* the aqueous cleavage of the Ti-O bond of Ti(OSiH3)2(OH)-OSiH3 (a cluster model of a silicate of Ti) by F⁻, 3 further explicit waters, etchant at 1 mol/L, a path on which the metal first binds the new group: ωB97M-V/C-PCM//B3LYP-D4 (remark: this method missed its lab check; the metal has fewer neighbors than in many solids, so may react far more easily than its film; the metal may hold too few waters; ωB97M-V's barriers on metals are below measured ones; forms with a further bridge, which can be much lower, were left out) activation free energy at 25 °C (largest rise from the reactants or any earlier minimum) 56.6 kJ/mol, log10 of the pseudo-first-order Eyring rate constant per bond in s⁻¹ at 25 °C and 1 mol/L etchant 2.9
* shorted FeCAP made of (001)-oriented Pca21 Hf0.5Zr0.5O2 and Mo(110) electrodes, 8 cation planes, ordered alloy, strained bcc Mo (film lattice), abrupt monodomain, P vs cubic fluorite, top interface with 100% Ta outermost cations and +1/2 O per outermost cation, P away from the top interface: PBEsol on r²SCAN+rVV10 geometries (remark: not checked against measurements) shift in the top-electrode electron injection barrier, referenced to the stoichiometric interface 0.51 eV